Crystal	Space group	Case	measured	Theory	Static dielectric constant ε_0
NaYbSe₂	R3̄m	-	-	DFT-PBEsol	14.0
GaN (gallium nitride)	-	+1.5% biaxial strain in the (0001) plane	unstrained GaN (wurtzite, P63mc): static permittivity 8.9	DFT-PBE	11.3